Calculated properties

PBEsol run on YbCo2Ga2 [I4/mmm] (remark: doubtful: the average over energy may be far from the value at the Fermi level itself, and can even change the other way) finished: electronic DOS in a window of about ±0.2 eV centered on the Fermi energy = 2.077 states/eV per atom
r²SCAN run on Fe3Co4Si [I4/mmm] finished: electronic DOS in a window of about ±0.2 eV centered on the Fermi energy = 0.285 states/eV per atom, DOS spin polarization near EF = 4.75 %, polycrystalline shear modulus in the Voigt-Reuss-Hill approximation = 122.2 GPa, polycrystalline Young's modulus (Hill) = 306.8 GPa, c11 = 393.7 GPa, c12 = 81.53 GPa
WC run on YCuO3 [Pm-3m] finished: electronic DOS in a window of about ±0.2 eV centered on the Fermi energy = 0.203 states/eV per atom
SOGGA run on Ni7Si [Fm-3m], -1.2% strain applied along the [111] axis finished: electronic DOS in a window of about ±0.2 eV centered on the Fermi energy = 1.292 states/eV per atom, DOS spin polarization near EF = -59.20 %, max. atomic spin moment ms = 0.509 μB, strain-induced change in total energy = 1.743 meV per atom, longitudinal stress in uniaxial tension (+) or compression (−) = -4.470 GPa
SCAN+rVV10 run on Pt7Al [Fm-3m], +3% strain applied along the [111] axis (remark: doubtful: the average over energy may be far from the value at the Fermi level itself, and can even change the other way) finished: electronic DOS in a window of about ±0.2 eV centered on the Fermi energy = 0.991 states/eV per atom
AM05+SOC run on LaPo [Fm-3m] finished: electronic DOS in a window of about ±0.2 eV centered on the Fermi energy = 0.843 states/eV per atom, mean magnitude of the group velocity on the Fermi surface = 5.350 10⁵ m/s
HSE12 run on W2Ru5Ni [Amm2] finished: electronic DOS in a window of about ±0.2 eV centered on the Fermi energy = 0.310 states/eV per atom
PBEsol run on Pt2FeCo [Imm2] finished: electronic DOS in a window of about ±0.2 eV centered on the Fermi energy = 1.008 states/eV per atom, mean magnitude of the group velocity on the Fermi surface = 2.599 10⁵ m/s, DOS spin polarization near EF = -63.62 %, max. atomic spin moment ms = 2.903 μB, magnetocrystalline anisotropy per atom (positive favours an easy axis over an easy plane) = -0.665 meV per atom, magnetocrystalline anisotropy constant K (K > 0 for an easy axis) = -8.051 MJ/m³
r²SCAN run on CuAg6Bi2 [P-62m] (remark: doubtful: the k-mesh, or the interpolation on it, may be too coarse) finished: electronic DOS in a window of about ±0.2 eV centered on the Fermi energy = 0.258 states/eV per atom
optB88-vdW run on AgZnBi [C2/m], under biaxial strain of +2.4% in the (010) plane finished: electronic DOS in a window of about ±0.2 eV centered on the Fermi energy = 0.277 states/eV per atom
HSEsol run on Ti2Ni4CdGa [P4/mmm], constrained to the Ti2Ni4InGa lattice (remark: doubtful: it relaxed to a cell whose proportions differ from the given one's by over 8%) finished: electronic DOS in a window of about ±0.2 eV centered on the Fermi energy = 0.555 states/eV per atom
HSE06 run on MnIr2Sn [Fm-3m] finished: electronic DOS in a window of about ±0.2 eV centered on the Fermi energy = 0.253 states/eV per atom, DOS spin polarization near EF = 88.57 %, max. atomic spin moment ms = 4.146 μB
PBEsol run on CoPtSi [P4/nmm], -2.25% uniaxial strain along [001], other dimensions held finished: electronic DOS in a window of about ±0.2 eV centered on the Fermi energy = 0.760 states/eV per atom, strain-induced change in total energy = 7.724 meV per atom, longitudinal stress in uniaxial tension (+) or compression (−) = -9.084 GPa
r²SCAN run on BaGaSiF [P4/nmm], constrained to the BaAlSiF lattice (remark: doubtful) finished: electronic DOS in a window of about ±0.2 eV centered on the Fermi energy = 0.111 states/eV per atom
WC run on Sc2IrCoGa4 [Amm2], +2% biaxial strain in the (001) plane (remark: doubtful: the average over energy may be far from the value at the Fermi level itself, and can even change the other way) finished: electronic DOS in a window of about ±0.2 eV centered on the Fermi energy = 0.665 states/eV per atom
SG4 run on Nb4Ga3 [P6/mmm], uniaxial strain ∥ [1-100]: +1%, transverse dimensions constant finished: electronic DOS in a window of about ±0.2 eV centered on the Fermi energy = 0.845 states/eV per atom, strain-induced change in total energy = 1.038 meV per atom, longitudinal stress in uniaxial tension (+) or compression (−) = 2.654 GPa